First-principles data

HSE06 predicts that Ti3Ir (Immm) has a formation energy from the elements of -0.6 eV per atom. WC predicts that Cd2 Pb2 Se5 Sn1 (#160) (R3m site ordering, fraction of unlike pairs = 12%) (remark: doubtful: it includes the strain energy of another functional's geometry) has a formation energy from the elements of -0.5 eV per atom. optPBE-vdW gives Ge1 Ni1 Si1 Ti1 (#31) a formation energy from the elements of -0.3 eV per atom. PBEsol gives Al1 Cu2 O4 V1 (#164) (remark: doubtful) a formation energy from the elements of -1.9 eV per atom. LDA gives Co1 Cr4 Ir1 Si2 (#115) (remark: doubtful: it includes the strain energy of another functional's geometry) a formation energy from the elements of -0.2 eV per atom. MACE-MPA-0 (machine-learned potential) gives Sc3Pd2GaSn3 (P-6) a formation energy from the elements of -0.7 eV per atom. SCAN gives molybdenum digermanide (#180) a formation energy from the elements of -0.1 eV per atom. r2SCAN predicts that Li2 Mg1 S2 Si1 Te2 (#5) has a formation energy from the elements of -1.0 eV per atom. MACE-MPA-0 (machine-learned potential) predicts that Cu4 Ga1 Pd1 (#216) has a formation energy from the elements of -0.1 eV per atom. MACE-MPA-0 (machine-learned potential) gives Br3 Cs1 Pd1 (#194) a formation energy from the elements of -1.0 eV per atom. rev-vdW-DF2 gives Ca2FeO3Cl (P4/nmm) a formation energy from the elements of -2.5 eV per atom. PBEsol predicts that Al4 Sb2 Se1 Sn1 (#121) has a formation energy from the elements of -0.2 eV per atom. GAM gives indium germanate (#227) (remark: doubtful: it includes the strain energy of another functional's geometry) a formation energy from the elements of -1.4 eV per atom. PET-OMat-S (machine-learned potential) gives ZrHf2S (Cmcm) a formation energy from the elements of -0.7 eV per atom. optB88-vdW gives Re1 S6 W2 (#187) (remark: doubtful: it includes the strain energy of another functional's geometry) a formation energy from the elements of -0.8 eV per atom. r2SCAN gives La2Ni2SnSiN2 (P4mm) a formation energy from the elements of -1.0 eV per atom. r2SCAN predicts that Ni4SnSb (P4mm) has a formation energy from the elements of -0.1 eV per atom. rev-vdW-DF2 gives As4S3Te3 (Cm) a formation energy from the elements of -0.1 eV per atom. r2SCAN gives Au1 Cu1 Se1 (#63) a formation energy from the elements of -0.1 eV per atom. rVV10 predicts that C4Br2F6Te (C2/c) has a formation energy from the elements of -0.8 eV per atom. PBEsol gives Cd2 O8 Pb3 (#12) a formation energy from the elements of -1.0 eV per atom. rev-vdW-DF2 gives Sb4 Te3 (#166) a formation energy from the elements of -0.1 eV per atom. PBEsol gives PdCuAuIn (Pmmm) a formation energy from the elements of -0.3 eV per atom. rVV10 gives W4Se6TeS (P1) a formation energy from the elements of -0.4 eV per atom.